Calculated properties

DFT (r2SCAN) run on As1 Ni1 Ti1 (Pnma), neutral Ti monovacancy, Ti-rich limit finished: defect formation energy = 1.55 eV
DFT (r2SCAN) run on SrNi5As3 (Cmcm), neutral Sr vacancy, Sr-rich finished: defect formation energy = 3.17 eV
DFT (r2SCAN) run on Fe1 Si3 Tm3 (C2/m), neutral Si monovacancy, Wyckoff position 4i (0.39, 0, 0.92), Si-rich limit finished: defect formation energy = 2.69 eV
DFT (r2SCAN) run on Al2 C3 Ti5 (R-3m), neutral Al monovacancy, Al-rich limit finished: defect formation energy = 2.93 eV
DFT (r2SCAN) run on B3 Rh7 (P6_3mc), neutral Rh monovacancy, Rh-rich growth conditions, 6c site at fractional coordinates (0.46, 0.54, 0.51) finished: defect formation energy = 1.10 eV
DFT (r2SCAN) run on Cu3 Ti2 (P4/nmm), neutral Cu monovacancy, Cu-rich growth conditions, 2c site at fractional coordinates (0.25, 0.25, 0.46) finished: defect formation energy = 1.34 eV
DFT (r2SCAN) run on Ag3 N1 O3 Se1 (R3c), neutral O monovacancy, O-rich limit finished: defect formation energy = 1.02 eV
r2SCAN+rVV10 run on claudetite (arsenic trioxide), neutral As monovacancy, 4e (0.16, 0.15, 0.15), As-rich environment finished: defect formation energy = 4.19 eV